At the r2SCAN+rVV10 level, the band of the bend of OH bonded to two Zr (the lower in wavenumber of 2 such; one mode per cell) at the reacting site before the step O-HfCl3* + H2O → O-HfCl2(OH)* + HCl (earlier: HfCl4 binds at O-H and loses Cl as HCl) on hydroxylated (-111)-oriented monoclinic ZrO2 surface with 4.5 × 10¹⁴ bridging OH/cm² (computational cell 1.3 nm² in area) (remark: such values missed their lab check in r2SCAN+rVV10) shows a harmonic wavenumber of 713 cm-1 and a harmonic wavenumber with D in place of H of 523 cm-1.

According to HSE06-D3(BJ) on r2SCAN+rVV10 geometries, a bilayer of α-In2Se3-type In2Te3 (fourfold side down) on α-In2Se3-type In2Te3 (fourfold side up) in AcBbA CbBaC stacking (stacking sequence read from the bottom up, capital letters denote anions) (remark: not checked against measurements; sensitive to the layer spacing, which this method didn't relax) has an energy relative to AcBbA BaAcB stacking of -20.79 meV per unit cell.

At the DFT-r2SCAN level, a Ga atom (bonded to 4 O; 3.68 Å from the defect) at an O vacancy holding one H (charge +1; as H on metal; the missing O was bonded to 2 Ga and 1 Zn; nearest metals Ga at 1.7 Å, Zn at 3.0 Å, Ga at 3.0 Å, Ga at 3.2 Å and Ga at 3.5 Å) in Ga-Zn-O in the amorphous phase (Ga:Zn at. ratio 2:1) (remark: such values missed their lab check; a learned potential made the glass; includes a lasting rearrangement of the glass) shows a quadrupole coupling C_Q of ⁷¹Ga of -15.5 MHz and a field-gradient asymmetry η of 0.42.

At the r2SCAN+rVV10 level, In_6 on clean rutile TiO2(110) (most stable structure that is 3D or stands on the surface) (remark: depends on the slab's thickness) shows a shortest In-In distance within the cluster of 2.95 Å, a shortest distance to a surface O atom of 2.20 Å, a net Bader charge on the cluster of 2.69 e, a net Hirshfeld spin moment on the cluster of 0.8 μB and an adhesion energy against the free cluster frozen in this shape (positive if bound) of 5.58 eV.

At the transition-state theory on RPBE with r2SCAN+rVV10's prefactor level, an isolated Ti adatom at the A-type step (square microfacet) of Os(0001) (remark: the same calculation in r2SCAN+rVV10 missed its lab check on barriers) shows a rate per path of descending the step by a hop (25 °C) of 150 s⁻¹, a rate per path of descending the step by a hop (100 °C) of 19000 s⁻¹, a rate per path of descending the step by a hop (250 °C) of 4.7e+06 s⁻¹ and a rate per path of descending the step by a hop (400 °C) of 1e+08 s⁻¹.

According to DFT-HSE06, vanadium (V, which isn't a vacancy) on Ce's site in ceria (CeO2) in Fm-3m (remark: a further charge may be stable; this method missed its lab check) has a highest stable charge of 2 e and a lowest stable charge of -1 e.

According to HSE06 on r2SCAN geometries, a Ga atom (bonded to 4 O; 3.71 Å from the defect) at interstitial H (charge +1; as a hydroxyl; nearest metals Ga at 2.4 Å, Zn at 2.7 Å, Ga at 2.8 Å, Zn at 2.8 Å and Ga at 3.4 Å) in Ga-Zn-O in the amorphous phase (Ga:Zn at. ratio 1:1) (remark: such values missed their lab check; a learned potential made the glass) has a quadrupole coupling C_Q of ⁷¹Ga of -18.2 MHz.

According to PBEsol on r2SCAN geometries, interstitial Zr in a-SiN:H with 20 at.% H (charge state q = +1, electron chemical potential at midgap, average over the cells' most stable sites) (remark: not checked against measurements; the glass is a bond-switching model; the guest binds to a flaw of the glass in some cells) has a solution energy (against bulk Zr) of 0.22 eV and a solution energy (against a free Zr atom) of -6.57 eV.

At the optB88-vdW on rev-vdW-DF2 geometries level, an ordered monolayer of the alcohol C10H5F17O (R-OH → RO* + ½ H2, R = 1H,1H,2H,2H-perfluorodecyl) on bare Ir(111) (2.24 molecules per nm², 1 per cell) (remark: not checked against measurements; noisy by about 0.05 eV) shows a work function of the uncoated surface of 5.77 eV.

At the ωB97X-D3(BJ) level, gaseous MoO2(acac)(OOH) (acac: acetylacetonate) shows a dipole moment of 5.86 D.

According to PBEsol ΔSCF on r2SCAN geometries, a W atom (bonded to 2 O at 2.10 to 2.17 Å and 7 W at 2.64 to 3.19 Å; bonded to the added O; in the electrode's outer plane) at interstitial O (1.4 Å outside the electrode's outer plane) in a stack of metal-insulator-metal stack (amorphous Al2O3, W(110) electrodes, O excess of 6.2 atoms/nm²) (remark: atoms' shifts narrowly missed their lab check; one small model of the interface; the stack has a lower, rebuilt form) has a core-level W 4f7/2 binding energy (from the Fermi level, calibrated to one measured line) of 31.32 eV, a core-level W 4f binding-energy shift (relative to the mean line inside the electrode without the defect) of 0.17 eV, an initial-state part of the W 4f shift (relative to the mean line inside the electrode without the defect) of 0.29 eV and a final-state (screening) part of the W 4f shift (relative to the mean line inside the electrode without the defect) of -0.12 eV.

At the r2SCAN+rVV10 level, Mg_3 adsorbed on bare NiSi(010) in the Pnma setting with b as the shortest cell edge (remark: the thin slab distorts; the surface is metastable, as it has a lower form; this method missed its lab check; reactions weren't searched for, so a lower one may exist) shows an energy of a form that breaks surface bonds, relative to the lowest intact form of 0.00 eV.

According to DFT-r2SCAN, a Ga atom (bonded to 4 O; to 5 O without the defect; 2.29 Å from the defect) at an O vacancy (charge 0; the missing O was bonded to 3 Ga; nearest metals Ga at 1.4 Å, Ga at 1.6 Å, Ga at 2.3 Å, Ga at 3.1 Å and Ga at 3.6 Å) in amorphous Ga2O3 (remark: not checked against measurements; a learned potential made the glass; with the core hole its sign may differ) has an initial-state Ga 1s binding-energy shift (relative to its element's mean in the defect-free film) of 0.69 eV and an initial-state Ga 1s binding-energy shift (relative to the same atom without the defect) of 0.61 eV.

According to DFT-PBEsol, Pca2₁ ZrO2 with 18.8% Tb on cation sites, compensated by vacancies on 4.69% of O sites (0 GPa, Zr26Tb6O61 quasirandom supercell, single configuration, single domain, 1-axis on the long axis, 3-axis on the polarization vector as defined from cubic fluorite) (remark: not checked against measurements; the polar phase is strongly distorted; a more distorted form of the stress-free polar phase is lower) has an elastic constant C44 of 61 GPa, an elastic constant C55 of 53 GPa and an elastic constant C66 of 70 GPa.

According to LC-ωPBE-D3(BJ)/SMD//B3LYP-D4 with no outer waters, the aqueous conversion of [Zr(C7H5O3)(OH)3(H2O)2] (distorted octahedral, singlet, ligand bound by 1 carboxyl O, protonated at phenolic O) to [Zr(C7H4O3)(OH)2(H2O)2] (octahedral, singlet, ligand bound by 1 carboxyl O and 1 phenolic O) (balanced by liquid water; ligand, in any protonation state: salicylate) (remark: not checked against measurements) has a standard Gibbs energy change at 25 °C of -7.0 kJ/mol.

At the HSE06 ΔSCF on r2SCAN+rVV10 geometries level, an N atom (in C8H25HfN4; bonded to 2 C and Hf; one of 3 alike) of reacted Hf(NMe2)4 (split into C6H18HfN3 (on O) and C2H7N (with H from the slab, with no bond to the surface)) on GaN(10-10) with one OH on each surface Ga atom and one H on each surface N atom (surface coverage 1.01 nm⁻²) (remark: its lab check passed, but had no case like this; other products may be lower) shows a core-level N 1s binding energy (from the vacuum level of the adsorbate-free surface, calibrated to one measured line) of 401.64 eV and a core-level N 1s binding-energy shift (relative to the substrate's own line) of -0.69 eV.

At the DFT-r2SCAN level, interstitial-type F defect near the boundary of non-crystalline Al2O3 on non-crystalline InGaZnO4 (within amorphous Al2O3, 0.2 Å off interface 1, attached to 2 Al in charge state q = +1, to 3 Al in charge state q = -1) (remark: one site in one model; one charge is only metastable; the glass itself may hold the carrier; includes a wider rearrangement of the stack; the same calculation in HSE06 missed its lab check) shows a transition level above valence band of amorphous InGaZnO4 (0/-1) of 0.09 eV.

According to DFT-HSE06, O-vacancy defect near the interface between GeO2 and Ge(111) (4.7 Å from interface 1 on the amorphous GeO2 side, bonded to 2 Ge atoms, EF at the valence-band top of Ge, relative to molecular O2) (remark: one site in one model; not checked against measurements) has a formation energy (charge +2) of 4.81 eV, a formation energy (charge +1) of 4.63 eV and a formation energy (charge 0) of 2.98 eV.

At the DFT-r2SCAN level, a Zn atom (bonded to 4 O; 2.72 Å from the defect) at an O vacancy (charge 0; the missing O was bonded to 1 Ga and 3 Zn; nearest metals Zn at 1.4 Å, Ga at 1.7 Å, Zn at 2.5 Å, Zn at 2.7 Å and Zn at 2.8 Å) in Ga-Zn-O in the amorphous phase (Ga:Zn at. ratio 1:2) (remark: not checked against measurements; a learned potential made the glass; with the core hole its sign may differ) shows an initial-state Zn 1s binding-energy shift (relative to its element's mean in the defect-free film) of 0.38 eV and an initial-state Zn 1s binding-energy shift (relative to the same atom without the defect) of 0.49 eV.

According to HISS, a regular Hf-O bond near the interface of HfO2 on Si(001) (1.7 Å into the amorphous HfO2 from interface 1, the upper (001) face of Si against HfO2, total charge 0, reaction: among the atoms of Hf-O + H2O, a step that breaks Si-O, Hf-O and O-H and forms Si-O, Si-O and O-H) (remark: one path at one site in one model; a more direct path may be much lower; more than one step, with one saddle converged; not checked against measurements) has a forward barrier of 1.62 eV.

At the r2SCAN on HSE06 geometries level, W on In's site in InGaZnO4 in P2/m (Ga and Zn ordered in rows, charge +2, spin 1/2, on the In site with 6 O at a mean 2.19 Å, about Ci symmetry, nucleus: In with 6 O at 2.13 to 2.30 Å, 3.34 Å from the atom with the most spin, mean of 2 alike) (remark: sensitive to the k-mesh; the isotropic part lacks core polarization) shows an isotropic ¹¹⁵In hyperfine coupling a of 76.4 MHz and an axial ¹¹⁵In hyperfine coupling b (A∥ = a + 2b) of 0.83 MHz.

At the RPBE at r2SCAN's lattice level, the complex formed by S at the C position and P at the Si position in 4H-silicon carbide (4H polytype, charge state +1, point group Cs) shows a mean distance from P to 3 C neighbours (for the defect's P) of 1.809 Å.

According to r2SCAN molecular dynamics, one impact of a neutral 25 eV F atom on Si(100)-(2×1), with one F on each dimer atom (incident along the normal, on a line that passes 1.31 Å from Si 2.5 Å below the top and 0.63 Å from Si 3.9 Å below the top, slab at 0 K, depths below the host's highest atom, negative above it) (remark: one trajectory, not a mean) has a kinetic energy of the slab (at 23.9 fs) of 0.13 eV, a kinetic energy of the slab (at 27.7 fs) of 0.14 eV, a kinetic energy of the slab (at 41.4 fs) of 7.83 eV, a kinetic energy of the slab (at 58.6 fs) of 21.18 eV, a kinetic energy of the slab (at 213.6 fs) of 3.26 eV and a kinetic energy of the slab (at 344.8 fs) of 3.75 eV.

According to harmonic transition-state theory on optB88-vdW//rev-vdW-DF2, the surface reaction N2H4(ads) + I(ads) → NH2NH(ads) + HI(ads) on Cu(111) (remark: the same calculation in rev-vdW-DF2 missed its lab check on barriers; the path's real top is probably higher; only an estimate, as no saddle converged) has a log10 of the backward rate constant in s⁻¹ (300 °C, per site at unit coverages) of 12.3.